DFT results

ZrCu2Ni2Ga (Imm2) was studied in DFT (PBEsol) (remark: doubtful: the cell and its end members may not have kept one structure), where its mixing enthalpy with respect to F-43m ZrNi4Ga and F-43m ZrCu4Ga equals -19.04 meV atom⁻¹.